Computed values

[DFT (r2SCAN)] trigonal W5SiN6 (P3m1, no. 156): computed band gap = 0.00 eV
[hybrid DFT (HSE06)] C2N2Te3 (Pnma), at 2 GPa: computed band gap = 2.16 eV
[GLLB-SC] monoclinic C2N4O4S3 (C2/c, no. 15): computed band gap = 2.82 eV
[GW (G0W0 from r2SCAN)] Ga4AlInN6 (Cmmm): computed band gap = 1.36 eV
[HSEsol+SOC] trigonal Ba2NiAg3Si2 (P3m1, no. 156), 4 GPa: computed band gap = 0.00 eV
[HISS] triclinic C10H24Cu2N4O8 (P-1, no. 2), 2 GPa (remark: not the ground state): computed band gap = 4.37 eV
[hybrid DFT (HSE06)] tetragonal SrMgAg5 (I-4m2, no. 119), (001) in-plane biaxial strain of -0.5%: computed band gap = 0.00 eV
[DFT (r2SCAN)] orthorhombic Zr4As3O (Cmmm, no. 65): computed band gap = 0.00 eV
[GW (G0W0 from r2SCAN)] rhombohedral barium stannate (R-3, no. 148), 10 GPa: computed band gap = 5.13 eV; vs observed: BaSnO3 (perovskite, Pm-3m) at ambient pressure: band gap = 3.1 eV
[hybrid DFT (HSE06)] rhombohedral Sr2PtNiO6 (R-3, no. 148), (11-20) in-plane biaxial strain of -0.5%: computed band gap = 0.63 eV
[HSE12s] orthorhombic Hf4Fe4Cu2Rh2AlIn3 (Fmm2, no. 42) (remark: not the ground state): computed band gap = 0.00 eV
[rev-vdW-DF2] ZrSnSSe3 (Cm), -0.8% biaxial strain in the (100) plane: computed band gap = 0.00 eV
[EV93] Sr2TeSe (P4/mmm): computed band gap = 1.22 eV
[hybrid DFT (HSE06)] monoclinic Li2PbSnS2Se2 (P2, no. 3), 44% unlike-species pairs, P2 ordering: computed band gap = 2.63 eV
[SOGGA] monoclinic Sn4H8N2S2 (C2/c, no. 15): computed band gap = 1.41 eV
[HISS] tetragonal V5MnOs4 (P4/mmm, no. 123), using the V5MnFe4 cell parameters: computed band gap = 0.00 eV